According to r²SCAN, Fe$_{3}$Ga$_{2}$ in #12 has a magnetization of 1.38 T and a DOS spin polarization at E$_{F}$ of -45 %.

At the r2SCAN+rVV10 level, PuNCl in #166 shows a magnetization of 0.79 T.

At the r2SCAN+U level, Ba2ZnFe2F14 in Pc shows a magnetization of 0.36 T.

At the r²SCAN level, CrMnRuSi in #119 shows a magnetization of 0.18 T and a DOS spin polarization at E$_{F}$ of -39 %.

According to r²SCAN, CsPu$_{2}$O$_{6}$ in #2 has a magnetization of 0.33 T.

At the r²SCAN level, Na$_{6}$CuF$_{12}$ in #148 shows a magnetization of 0.24 T.

At the r²SCAN level, Ce2CdO2Se2 in P42/nmc shows a magnetization of 0.15 T.

At the r²SCAN level, Cu$_{2}$RhTeO$_{6}$ in #2 shows a magnetization of 0.095 T.